Relaxed structures from a DFT study of these cases:
- an O vacancy with added N near the interface of amorphous HfO2 on amorphous SiO2 (model 2)
- an O vacancy near the interface of amorphous HfO2 on amorphous SiO2 (model 2)

They can include metastable forms and reference structures, such as a clean host or a free molecule. Learned potentials proposed many of the starting structures, and made any amorphous part.

A periodic cell (Hf40NO149Si35, net moment 1 μB), relaxed in HSE06:
225
Lattice="11 0 0 0 11 0 0 0 24.807" pbc="T T T"
Hf 7.733 1.774 0.301
O 4.962 9.38 0.434
O 2.436 9.891 0.442
O 7.246 8.031 0.481
Hf 1.415 0.726 0.668
O 0.749 7.677 0.692
O 8.737 3.329 1.028
Hf 6.638 4.502 1.092
O 5.323 6.157 1.155
Hf 8.616 9.273 1.275
O 4.529 3.84 1.426
Hf 10.543 4.202 1.47
Hf 4.527 1.864 1.6
O 0.3 2.208 1.63
Hf 3.364 5.543 1.628
O 8.219 0.223 1.71
Hf 5.406 8.026 1.826
O 3.379 7.75 1.95
O 6.524 2.308 1.959
Hf 1.56 8.694 2.149
O 1.555 4.494 2.151
O 0.665 10.654 2.225
O 9.875 8.517 2.498
O 2.757 1.24 2.566
O 7.385 5.256 2.676
O 6.825 9.22 2.832
O 5.129 0.34 2.889
O 10.251 5.479 2.995
Hf 7.077 0.353 3.366
Hf 0.667 1.383 3.525
O 1.144 7.247 3.564
O 3.25 5.663 3.666
O 5.417 7.198 3.905
Hf 1.254 5.163 4.018
Hf 10.112 7.302 4.025
O 2.3 9.632 4.15
Hf 3.623 0.192 4.285
O 0.017 3.188 4.361
Hf 7.177 5.522 4.56
O 7.548 1.775 4.685
O 10.197 0.762 4.761
O 8.24 7.29 4.806
O 7.896 10.132 4.903
O 1.991 1.312 5.024
O 5.5 4.427 5.002
Hf 6.465 8.597 4.999
O 4.458 1.882 5.069
O 4.985 10.001 5.225
O 10.725 8.885 5.259
O 8.101 4.058 5.418
Hf 4.244 6 5.412
O 10.982 5.982 5.49
O 2.428 4.519 5.633
Hf 9.443 2.59 5.651
Hf 1.664 8.958 5.949
Hf 6.179 2.673 5.962
O 6.255 6.67 6.128
Hf 9.479 10.359 6.12
Hf 2.91 2.718 6.211
O 3.038 7.48 6.202
O 2.826 10.392 6.85
O 6.052 0.908 7.046
O 6.344 8.925 7.027
O 8.925 1.081 7.082
O 4.538 3.142 7.247
O 10.024 3.799 7.213
Hf 0.071 5.561 7.396
O 8.926 8.942 7.534
O 0.332 10.113 7.458
Hf 4.879 10.257 7.516
O 4.375 5.692 7.626
Hf 7.472 7.358 7.748
O 1.841 2.14 7.764
O 7.152 3.255 7.758
O 0.992 7.531 7.751
O 9.382 6.463 8.029
O 1.839 5.017 8.236
Hf 2.975 6.854 8.333
Hf 1.723 0.185 8.638
Hf 7.305 1.245 8.714
Hf 10.491 8.583 8.748
Hf 5.324 4.151 8.808
O 7.004 5.544 8.772
O 3.944 8.628 8.768
Hf 8.722 4.292 8.92
O 3.633 0.524 9.055
O 6.092 10.585 9.113
Hf 1.509 3.394 9.475
O 10.721 4.638 9.485
O 7.168 8.071 9.519
O 8.847 2.42 9.638
O 5.884 2.354 9.71
O 0.547 1.538 9.755
O 3.528 3.478 9.948
O 1.691 9.556 10.022
O 10.251 10.033 10.171
O 8.046 0.148 10.38
O 2.918 6.753 10.391
O 10.713 7.445 10.425
O 5.189 5.338 10.477
Hf 9.849 0.993 10.829
Hf 4.425 1.374 10.782
O 8.614 5.371 10.751
Hf 3.502 8.725 10.814
Hf 6.569 9.61 10.799
Hf 6.82 6.475 10.927
O 4.608 10.357 11.219
N 1.469 4.518 11.297
O 5.326 7.978 11.256
Hf 10.57 5.474 11.411
Hf 3.51 5.048 11.644
Hf 0.26 9.009 11.726
O 2.696 1.671 11.777
O 7.913 8.083 11.829
O 9.965 3.419 11.955
O 5.952 1.284 12.131
O 0.385 0.4 12.217
O 2.16 9.02 12.627
O 8.645 1.368 12.701
O 0.34 7.068 12.748
O 4.757 3.951 12.795
O 6.518 5.907 12.807
Si 1.645 1.191 12.901
O 7.239 10.158 12.876
O 9.804 9.395 13.024
Si 7.113 0.793 13.053
Si 8.937 2.97 13.094
O 7.457 3.541 13.098
Si 8.304 8.883 13.153
O 2.785 6.035 13.268
Si 6.147 4.482 13.421
O 0.353 4.924 13.748
O 1.166 2.439 13.815
Si 1.309 6.274 13.817
O 2.406 0.224 13.96
Si 2.336 9.641 14.15
O 9.693 3.075 14.525
O 7.95 8.163 14.531
O 6.895 1.083 14.607
Si 0.255 3.515 14.565
O 3.689 9.013 14.726
O 6.091 4.505 15.04
O 1.099 9.332 15.167
O 1.298 6.821 15.351
O 8.346 5.795 15.683
O 5.918 9.912 15.756
Si 6.085 0.499 15.861
Si 8.491 7.413 15.855
O 4.601 1.143 15.994
O 10.005 7.875 16.043
Si 4.616 8.992 16.031
O 0.743 3.861 16.053
Si 0.593 8.087 16.094
Si 7.158 4.796 16.204
O 5.119 7.499 16.32
O 7.712 3.417 16.829
O 2.652 2.478 17.066
O 7.591 7.822 17.142
O 6.925 0.919 17.171
O 3.805 9.521 17.317
Si 4.094 1.864 17.361
Si 1.367 3.36 17.444
O 6.394 5.519 17.43
Si 6.169 7.098 17.487
O 0.927 8.292 17.667
Si 6.851 2.427 17.769
O 5.283 2.88 17.79
O 0.172 2.578 18.227
O 1.896 4.518 18.46
O 3.945 0.812 18.576
Si 3.603 10.257 18.74
O 5.572 7.494 18.897
Si 0.831 9.075 19.099
O 7.453 2.369 19.236
O 2.087 10.065 19.195
O 10.546 10.054 19.242
O 9.606 4.319 19.543
Si 10.592 3.021 19.678
O 4.552 9.662 19.891
Si 2.053 4.406 20.082
O 8.168 10.917 20.129
Si 5.214 8.251 20.257
Si 8.159 1.502 20.383
O 9.742 1.876 20.406
O 0.817 8.094 20.384
O 3.502 3.855 20.524
O 7.848 6.215 20.5
O 9.04 8.471 20.494
Si 9.474 10.007 20.453
O 0.887 3.387 20.585
Si 9.062 5.183 20.804
O 1.843 5.824 20.771
O 4.266 7.306 21.144
O 6.551 8.513 21.095
Si 7.902 7.66 21.249
O 10.289 6.076 21.29
Si 0.71 6.806 21.354
O 5.945 4.109 21.602
O 7.366 1.898 21.728
Si 4.367 3.943 21.885
O 10.051 10.395 21.907
O 8.547 4.2 21.98
Si 7.195 3.395 22.34
O 4.207 2.47 22.601
O 3.925 5.274 22.719
Si 4.304 6.876 22.707
O 8.227 7.515 22.83
O 0.936 7.083 22.919
O 3.89 10.736 23.196
O 5.782 6.964 23.318
O 3.482 8.074 23.467
Si 9.985 10.83 23.457
Si 4.238 1.253 23.649
O 8.837 0.921 23.762
O 0.399 0.489 23.859
O 6.896 3.245 23.924
Si 7.235 7.002 23.999
Si 3.695 9.474 24.268
Si 0.973 6.482 24.437
O 9.63 9.608 24.469
O 7.65 5.606 24.606
O 5.53 1.205 24.663
O 10.885 5.295 24.708
O 3.127 1.667 24.802
O 2.424 5.849 24.757

A periodic cell (Hf40NO149Si35, charge -1), relaxed in HSE06:
225
Lattice="11 0 0 0 11 0 0 0 24.807" pbc="T T T"
Hf 7.729 1.784 0.333
O 4.965 9.367 0.429
O 2.439 9.898 0.442
O 7.249 8.017 0.485
Hf 1.405 0.729 0.667
O 0.737 7.707 0.687
O 8.749 3.329 1.026
Hf 6.597 4.507 1.081
O 5.292 6.163 1.13
Hf 8.591 9.276 1.304
O 4.473 3.861 1.397
Hf 10.537 4.214 1.479
Hf 4.513 1.886 1.588
O 0.3 2.214 1.619
Hf 3.33 5.558 1.631
O 8.174 0.232 1.748
Hf 5.398 8.013 1.831
O 6.488 2.413 1.911
O 3.372 7.758 1.95
O 1.54 4.503 2.149
Hf 1.556 8.704 2.161
O 0.658 10.659 2.222
O 9.864 8.524 2.51
O 2.753 1.242 2.555
O 7.364 5.292 2.639
O 6.833 9.191 2.829
O 5.136 0.373 2.866
O 10.233 5.48 3.006
Hf 7.058 0.291 3.434
Hf 0.666 1.392 3.522
O 1.141 7.234 3.532
O 3.241 5.656 3.672
O 5.412 7.187 3.898
Hf 1.249 5.155 4.033
Hf 10.123 7.306 4.041
O 2.316 9.626 4.139
Hf 3.63 0.198 4.279
O 0.019 3.196 4.344
Hf 7.174 5.511 4.534
O 7.537 1.749 4.685
O 10.201 0.766 4.751
O 8.245 7.273 4.796
O 7.927 10.087 4.914
O 1.991 1.319 5.007
O 5.498 4.42 4.975
Hf 6.477 8.562 5.006
O 4.457 1.878 5.071
O 5.06 10.034 5.156
O 10.754 8.892 5.253
O 8.094 4.037 5.371
Hf 4.245 5.985 5.426
O 0.002 5.996 5.494
Hf 9.445 2.591 5.648
O 2.422 4.516 5.645
Hf 6.18 2.678 5.964
Hf 1.69 8.974 5.966
O 6.27 6.649 6.115
Hf 9.512 10.358 6.131
Hf 2.907 2.71 6.226
O 3.07 7.499 6.188
O 2.873 10.424 6.798
O 6.066 0.912 7.039
O 6.334 8.901 7.016
O 8.942 1.08 7.073
O 4.546 3.151 7.239
O 10.02 3.815 7.165
Hf 0.091 5.549 7.414
O 8.945 8.956 7.535
O 0.363 10.134 7.45
Hf 4.9 10.267 7.516
O 4.383 5.698 7.616
O 7.166 3.253 7.738
Hf 7.494 7.348 7.75
O 1.02 7.557 7.726
O 1.832 2.139 7.754
O 9.405 6.482 8.02
O 1.861 5.06 8.257
Hf 2.989 6.868 8.339
Hf 1.737 0.234 8.644
Hf 7.33 1.244 8.712
O 3.954 8.664 8.746
Hf 5.326 4.148 8.82
O 7.006 5.547 8.752
Hf 10.52 8.589 8.753
Hf 8.723 4.294 8.932
O 3.657 0.528 9.051
O 6.136 10.568 9.087
O 10.704 4.61 9.433
O 7.198 8.062 9.514
O 8.868 2.411 9.62
Hf 1.533 3.453 9.57
O 5.928 2.356 9.711
O 0.573 1.541 9.784
O 3.579 3.429 9.938
O 1.696 9.575 10.019
O 10.255 10.032 10.178
O 8.057 0.162 10.394
O 2.955 6.819 10.385
O 10.764 7.443 10.405
O 5.182 5.346 10.465
O 8.623 5.35 10.733
Hf 9.869 1.01 10.843
Hf 4.44 1.411 10.79
Hf 3.524 8.769 10.793
Hf 6.595 9.604 10.788
Hf 6.834 6.455 10.921
O 5.345 7.994 11.238
O 4.657 10.382 11.203
N 1.503 4.517 11.273
Hf 10.697 5.404 11.394
Hf 3.435 5.076 11.634
Hf 0.272 8.992 11.716
O 2.718 1.624 11.799
O 7.921 8.078 11.827
O 9.963 3.378 11.949
O 0.38 0.412 12.243
O 5.949 1.311 12.161
O 2.168 9.041 12.625
O 8.641 1.362 12.719
O 0.364 7.061 12.745
O 4.735 3.947 12.766
O 6.516 5.902 12.803
Si 1.646 1.198 12.918
O 7.245 10.155 12.875
O 9.816 9.379 13.027
Si 7.112 0.789 13.057
Si 8.928 2.968 13.093
O 7.448 3.539 13.105
Si 8.313 8.88 13.146
O 2.792 6.046 13.303
Si 6.118 4.474 13.393
O 1.171 2.439 13.845
O 0.334 4.936 13.796
Si 1.309 6.269 13.832
O 2.391 0.231 13.997
Si 2.322 9.646 14.151
O 9.684 3.075 14.527
O 7.948 8.171 14.532
O 6.897 1.059 14.62
Si 0.247 3.514 14.575
O 3.673 9.015 14.735
O 6.063 4.498 15.022
O 1.083 9.326 15.168
O 1.294 6.819 15.371
O 8.325 5.79 15.672
Si 8.479 7.406 15.847
O 5.905 9.9 15.78
Si 6.082 0.487 15.869
O 4.6 1.138 16.007
Si 4.598 8.984 16.036
O 0.72 3.841 16.079
O 9.992 7.863 16.059
Si 0.58 8.084 16.095
Si 7.134 4.788 16.177
O 5.096 7.49 16.324
O 7.694 3.411 16.809
O 2.655 2.48 17.086
O 7.575 7.809 17.137
O 6.92 0.91 17.182
O 3.785 9.51 17.325
Si 4.094 1.858 17.372
O 6.376 5.504 17.414
Si 1.36 3.349 17.458
Si 6.154 7.083 17.479
O 0.913 8.302 17.671
Si 6.852 2.423 17.765
O 5.282 2.871 17.809
O 0.182 2.552 18.255
O 1.879 4.512 18.478
O 3.941 0.803 18.586
Si 3.594 10.248 18.746
O 5.56 7.471 18.895
Si 0.821 9.077 19.104
O 7.476 2.374 19.225
O 2.08 10.064 19.211
O 10.542 10.061 19.257
O 9.614 4.307 19.549
Si 10.596 3.008 19.697
O 4.546 9.647 19.89
Si 2.046 4.404 20.097
O 8.16 10.915 20.123
Si 5.206 8.234 20.252
Si 8.156 1.5 20.381
O 9.741 1.868 20.426
O 0.806 8.088 20.382
O 3.5 3.861 20.533
O 7.846 6.203 20.498
O 9.031 8.465 20.484
Si 9.461 10.003 20.46
O 0.886 3.381 20.609
Si 9.059 5.172 20.806
O 1.834 5.821 20.788
O 4.256 7.295 21.144
O 6.546 8.5 21.082
Si 7.898 7.651 21.245
O 10.281 6.07 21.291
Si 0.699 6.808 21.361
O 5.945 4.109 21.604
O 7.35 1.891 21.716
Si 4.369 3.943 21.893
O 10.019 10.383 21.922
O 8.546 4.184 21.977
Si 7.19 3.385 22.343
O 4.209 2.464 22.595
O 3.93 5.272 22.731
Si 4.299 6.878 22.712
O 8.224 7.515 22.824
O 0.911 7.101 22.921
O 3.889 10.731 23.191
O 5.78 6.986 23.306
O 3.471 8.076 23.463
Si 9.957 10.833 23.472
Si 4.232 1.248 23.649
O 8.818 0.933 23.768
O 0.381 0.48 23.86
O 6.889 3.23 23.921
Si 7.231 7 23.996
Si 3.694 9.473 24.271
Si 0.95 6.505 24.445
O 9.594 9.62 24.488
O 7.625 5.589 24.572
O 5.515 1.198 24.666
O 10.858 5.322 24.718
O 3.111 1.671 24.785
O 2.399 5.865 24.75
